1. Br6 Cs2 K1 Rb3 (space group C2/m): r2SCAN+rVV10 mean Bader effective charge Q_B of Cs 0.82 e, mean Bader effective charge Q_B of Rb 0.84 e, mean Bader effective charge Q_B of K 0.86 e, mean Bader effective charge Q_B of Br -0.84 e
2. Ga4 La2 Pt1 Rh3 (space group P-4m2): DFT (r2SCAN) mean Bader effective charge Q_B of La 1.62 e, mean Bader effective charge Q_B of Rh -1.02 e, mean Bader effective charge Q_B of Pt -1.14 e, mean Bader effective charge Q_B of Ga 0.24 e